{"compound": "HfPt2(110) slab", "space_group": "I4/mmm, #139", "method": "r2SCAN meta-GGA", "work function [eV]": 4.45}
{"compound": "ZrAlSi", "space_group": "Cmcm", "system": "(010) surface", "method": "r2SCAN meta-GGA", "work function [eV]": 3.98}